Computed values

| compound | symmetry | method | result | expt. |
|---|---|---|---|---|
| zinc(II) oxide (ZnO) | P3m1 | r²SCAN | Pugh ratio (K/G) 3.62; longitudinal sound velocity 5.99 km/s; S-wave velocity VS 2.69 km/s; mean sound speed 3.03 km/s; θD 397 K; glass limit of κ_lat 1.2 W/(m·K) | ZnO (P63mc): transverse speed of sound 2.86 km/s (298 K), Debye temperature 416 K; ZnO (hexagonal, point group 6mm, P63mc): longitudinal speed of sound 6400 m/s, or 6.4 km/s (single crystal, extensional mode) |
| Li4HfVO6 | C2 | r²SCAN+U | average QTAIM atomic volume of Li 3.0 Å³; average QTAIM atomic volume of Hf 9.7 Å³; average QTAIM atomic volume of V 6.8 Å³; average QTAIM atomic volume of O 13.9 Å³ | - |
| Ba9Nb2O(CN2)N8 | P-1 | HSE06 | theoretical energy band gap 2.75 eV | - |
| C18H20N2O6S2 | C2 | r²SCAN+rVV10 | minimum hydrogen–oxygen bond distance d_min 0.98 angstrom; minimum carbon–hydrogen bond distance d_min 1.09 angstrom; minimum carbon–oxygen bond distance d_min 1.23 angstrom; minimum carbon–nitrogen bond distance d_min 1.35 angstrom; minimum carbon–sulfur bond distance d_min 1.91 angstrom | - |
| BaB2S4 | P2_1/c | r²SCAN | minimum boron–sulfur bond distance d_min 1.89 angstrom; minimum barium–sulfur bond distance d_min 3.12 angstrom | - |
| PtAgIn4 | P4/mmm | r²SCAN | (ρλ)_max (worst transport axis) 12.3 ×10⁻¹⁶ Ω m² | - |
| La2Cu2Zn | Cmmm | r²SCAN | cell volume per atom 22.8 Å^3/atom | - |
| C12H13N5O2 | P-1 | r²SCAN | bandgap (r2SCAN, SOC not included) 1.88 eV | - |